Ni4CoSi10 (Immm), neutral V_Si center (next to 1 Co and 3 Ni), 30-atom cell, from the pure elements by SevenNet-l3i5 (machine-learned potential) → defect formation energy 0.75 eV
L12 AuCu3 (Pm-3m), neutral H_i center, 32-atom cell, Cu-rich by r2SCAN meta-GGA → defect formation energy 0.34 eV
B-type Sc2O3, neutral V_Sc center (site 3 of 3), 45-atom cell, Sc-rich by DFT (PBE) → defect formation energy 12.37 eV
AlIn4PAs4 (Cm), neutral V_In center (site 1 of 4), 30-atom cell, from the pure elements by r2SCAN meta-GGA → defect formation energy 4.09 eV
GeSi7 (R3), neutral Ge vacancy, 32-atom cell, Si-rich by PET-OMAD-S (machine-learned potential) → defect formation energy 2.43 eV
Ba3Si4 (P42/mnm), neutral Si vacancy (8-fold site), 28-atom cell, Ba-rich by PET-MAD-S 1.6 (machine-learned potential) → defect formation energy 0.19 eV
chalcopyrite InAgSe2 (I-42d), neutral V_In center, 32-atom cell, from the pure elements by r2SCAN meta-GGA → defect formation energy 4.02 eV
Hf2S3Se, neutral V_S center (site 1 of 3) in a sheet, 36-atom cell, from the pure elements by DFT-LDA (remark: doubtful: it includes the strain energy of another functional's geometry) → defect formation energy 3.85 eV